Q: What does r2SCAN+rVV10 give for the (10-10) face of sodium strontium gallium phosphide Na3Sr3GaP4 (space group P63mc, no. 186)?
A: The E_surf is 0.6 J/m^2.

Q: What does r2SCAN with the gap of HSE06, with independent particles give for the silver zinc gallium sulfide AgZn3GaS5 (space group C2221, no. 20)?
A: The largest principal value of the long-wavelength refractive index n_∞ is 2.35 and the single-oscillator energy E_0 is 6.5 eV.

Task: estimate the HSE06, with r2SCAN's spin-orbit correction result for InGeTe3 (space group R-3, no. 148) (wavelength: 980, thickness: 1500, diameter: 20, bias: 2, gap: HSE06, bands: hse06).
Answer: calculated photodiode band gap 0.99 eV

Task: estimate the r2SCAN result for the lutetium copper oxide LuCuO2 (space group R-3m, no. 166).
Answer: net magnetization 0.0 μ_B/atom

Task: estimate the r2SCAN result for the (12-32) face of InAsO3 (space group R3m, no. 160).
Answer: E_surf 0.8 J/m^2

Q: What does isotropic Eliashberg theory in r2SCAN give for LiMg6 intermetallic (space group P63/m, no. 176) (spin-orbit: if heavy)?
A: The isotropic Migdal–Eliashberg critical temperature is 0.0 K.

Task: estimate the r2SCAN result for the lutetium bismuth sulfide LuBiS3 (space group Pnma, no. 62) (temperature: 300).
Answer: κ_ph ∥ c (300 K, BTE, r2SCAN) 1.36 W m-1 K-1

Q: What does r2SCAN give for the (110) face of yttrium platinum silicide YPt2Si (space group Pnma, no. 62)?
A: The E_surf is 1.5 J/m^2.

Q: What does r2SCAN give for Ti2Nb3B6 (space group Cmmm)?
A: The shear modulus of elasticity is 218 GPa and the elastic modulus is 511 GPa.

Q: What does HSE06 give for RhAsS (space group P213, no. 198) (carriers: electrons)?
A: The minimum direct CB1–CB2 splitting near the CBM (HSE06, up to 5 eV) is 0.00 eV.

Task: estimate the rev-vdW-DF2 result for BiSb3Te6 (space group R3m, no. 160).
Answer: volume per atom 33 Å3/atom

Task: estimate the Meep, on r2SCAN result for hafnium tin carbide MAX phase.
Answer: wire-grid PER at 365 nm 28.7 dB and transmittance of the wire-grid polariser at a wavelength of 365 nm 65 %